formula  space group  theory  result
V₄P₂N  Pbam, orthorhombic  r2SCAN meta-GGA  EFG tensor eigenvalue Vzz for P -3.86 ×10²¹ V/m²; asymmetry parameter of the electric field gradient at P 0.90; EFG tensor eigenvalue Vzz for N 0.54 ×10²¹ V/m²; asymmetry parameter of the electric field gradient at N 0.71; absolute value of the nuclear quadrupole coupling constant of nitrogen 0.268 MHz; highest nuclear quadrupole resonance frequency of nitrogen 0.248 MHz
BiRuS  P2₁/c, monoclinic  r2SCAN meta-GGA  EFG tensor eigenvalue Vzz for Bi 89.0 ×10²¹ V/m²; asymmetry parameter of the electric field gradient at Bi 0.14; absolute value of the nuclear quadrupole coupling constant of bismuth 908 MHz; highest nuclear quadrupole resonance frequency of bismuth 151 MHz; EFG tensor eigenvalue Vzz for Ru -6.04 ×10²¹ V/m²; asymmetry parameter of the electric field gradient at Ru 0.17
Sr2Ca2Bi2Cu3O10  I4/mmm  r²SCAN+U  EFG tensor eigenvalue Vzz for Sr -3.82 ×10²¹ V/m²; asymmetry parameter of the electric field gradient at Sr 0.02; absolute value of the nuclear quadrupole coupling constant of strontium 28.2 MHz; highest nuclear quadrupole resonance frequency of strontium 4.69 MHz; EFG tensor eigenvalue Vzz for Ca -1.80 ×10²¹ V/m²; asymmetry parameter of the electric field gradient at Ca 0.01
2H-VTe2  P63/mmc  r²SCAN+rVV10  EFG tensor eigenvalue Vzz for V -5.82 ×10²¹ V/m²; asymmetry parameter of the electric field gradient at V 0.00; absolute value of the nuclear quadrupole coupling constant of vanadium 7.32 MHz; highest nuclear quadrupole resonance frequency of vanadium 1.57 MHz; EFG tensor eigenvalue Vzz for Te -8.58 ×10²¹ V/m²; asymmetry parameter of the electric field gradient at Te 0.00
TlBiIn₂I₆  R3, rhombohedral  r²SCAN+rVV10  EFG tensor eigenvalue Vzz for Tl 4.64 ×10²¹ V/m²; asymmetry parameter of the electric field gradient at Tl 0.00; EFG tensor eigenvalue Vzz for Bi -0.82 ×10²¹ V/m²; asymmetry parameter of the electric field gradient at Bi 0.00; absolute value of the nuclear quadrupole coupling constant of bismuth 8.34 MHz; highest nuclear quadrupole resonance frequency of bismuth 1.39 MHz
KNp₃O₉  P1, triclinic  r²SCAN+U  EFG tensor eigenvalue Vzz for K 0.28 ×10²¹ V/m²; asymmetry parameter of the electric field gradient at K 0.41; absolute value of the nuclear quadrupole coupling constant of potassium 0.409 MHz; highest nuclear quadrupole resonance frequency of potassium 0.210 MHz
URhAl  P6̄2m, hexagonal  r2SCAN meta-GGA  EFG tensor eigenvalue Vzz for Al -1.36 ×10²¹ V/m²; asymmetry parameter of the electric field gradient at Al 0.72; absolute value of the nuclear quadrupole coupling constant of aluminum 4.81 MHz; highest nuclear quadrupole resonance frequency of aluminum 1.33 MHz
CuCrF₆  P1̄, triclinic  r²SCAN+U  EFG tensor eigenvalue Vzz for Cu 25.8 ×10²¹ V/m²; asymmetry parameter of the electric field gradient at Cu 0.49; absolute value of the nuclear quadrupole coupling constant of copper 137 MHz; highest nuclear quadrupole resonance frequency of copper 71.4 MHz; EFG tensor eigenvalue Vzz for Cr -8.28 ×10²¹ V/m²; asymmetry parameter of the electric field gradient at Cr 0.34
Zr₂TaRh₃  Immm, orthorhombic  r2SCAN meta-GGA  EFG tensor eigenvalue Vzz for Zr 2.86 ×10²¹ V/m²; asymmetry parameter of the electric field gradient at Zr 0.04; absolute value of the nuclear quadrupole coupling constant of zirconium 12.2 MHz; highest nuclear quadrupole resonance frequency of zirconium 3.66 MHz; EFG tensor eigenvalue Vzz for Ta 11.2 ×10²¹ V/m²; asymmetry parameter of the electric field gradient at Ta 0.19
NaAg2CeCl8  P2/m  r²SCAN+rVV10  EFG tensor eigenvalue Vzz for Na -0.195 ×10²¹ V/m²; asymmetry parameter of the electric field gradient at Na 0.42; absolute value of the nuclear quadrupole coupling constant of sodium 0.490 MHz; highest nuclear quadrupole resonance frequency of sodium 0.252 MHz; EFG tensor eigenvalue Vzz for Ag -2.86 ×10²¹ V/m²; asymmetry parameter of the electric field gradient at Ag 0.55
Ca3Pd3Al  Cmcm  r2SCAN meta-GGA  EFG tensor eigenvalue Vzz for Al 3.75 ×10²¹ V/m²; asymmetry parameter of the electric field gradient at Al 0.42; absolute value of the nuclear quadrupole coupling constant of aluminum 13.3 MHz; highest nuclear quadrupole resonance frequency of aluminum 3.86 MHz
KCuCrSe₂S  P2₁/m, monoclinic  r2SCAN meta-GGA  EFG tensor eigenvalue Vzz for K -1.47 ×10²¹ V/m²; asymmetry parameter of the electric field gradient at K 0.35; absolute value of the nuclear quadrupole coupling constant of potassium 2.14 MHz; highest nuclear quadrupole resonance frequency of potassium 1.09 MHz; EFG tensor eigenvalue Vzz for Cu 3.58 ×10²¹ V/m²; asymmetry parameter of the electric field gradient at Cu 0.85